DFT results

Compound, Symmetry, Case, Method, Remark, Result
VNi12Ga3, P4/mmm, -, DFT-LDA, -, density of states within about 0.4 eV of the Fermi level 0.937 states/eV per atom; largest spin moment on one atom 0.000 μB; spin polarisation near the Fermi level -8.54 %
MnFe2Pd4Ni5, P4mm, "neutral nickel on the iron site (Ni_Fe) (next to 4 Ni and 8 Pd), 48-atom supercell, elemental reference states", DFT (PBEsol), -, defect formation energy 0.5 eV
BaLa2Zn3, P4/mmm, -, DFT (PBEsol), -, lowest optical phonon at the zone centre (negative if imaginary) 55.73 cm⁻¹
ordered Mg0.375Zn0.625O, R3m, "neutral zinc vacancy (V_Zn) (site 2 of 5), supercell of 48 atoms", r2SCAN meta-GGA, -, net spin moment of the cell 1.96 μB; largest spin moment on one atom 0.391 μB
Mg3Cu8In, Cm, "neutral magnesium vacancy (V_Mg) (next to 12 Cu, 1 In and 3 Mg), supercell of 36 atoms", DFT (PBEsol), -, density of states within about 0.4 eV of the Fermi level 0.380 states/eV per atom
MgHfZrAg, P4mm, "(110)-oriented surface, d_slab = 6.7 Å", r2SCAN meta-GGA, -, mean distance to the nearest neighbour 2.873 Å; distance between the film's outermost nuclei 4.512 Å; shortest distance between two atoms 2.786 Å
Cd2ZnSe2Te, Cm, -, MACE-MPA-0 (machine-learned potential), -, volume 30 Å³/atom
NiGaO3, -, "(001) film, thickness ≈ 9 Å, indexed as {0001} in the underlying hexagonal cell, Al substituted for the outermost Ga", HSE06 hybrid DFT, -, largest spin moment on one atom 1.717 μB
ordered SnS0.2Te0.8, R-3m, "(11-20)-oriented surface, d_slab = 8.8 Å", HSE06 hybrid DFT, -, ionization energy 4.7 eV
LiMnIrO6, P312, "(11-20)-oriented surface, d_slab = 7.5 Å", r2SCAN+rVV10, doubtful, net moment 0.2 μB/atom
KLi2Sb, Pmmn, -, AM05, -, calculated band gap 0.9 eV
Ti3MoGa2, Cmmm, -, SevenNet-0 (machine-learned potential), -, energy of formation -0.5 eV/atom